Computed values

SevenNet-l3i5+D3(BJ) (machine-learned potential) predicts that In2GaN3 [Imm2] has an average volume per atom of 14.3 Å³/atom.
PBEsol predicts that TaTi3Si3Ge [Pmm2] ((001) plane strained biaxially by -1.2%) has an average volume per atom of 14.7 Å³/atom.
PBE gives PtNiAgCu5 [Pmm2] (uniaxial strain ∥ [001]: +0.75%) an average volume per atom of 13.0 Å³/atom.
PET-OMAD-S (machine-learned potential) predicts that W3MoO12 [P4] ((001) plane strained biaxially by -1%) has an average volume per atom of 13.4 Å³/atom.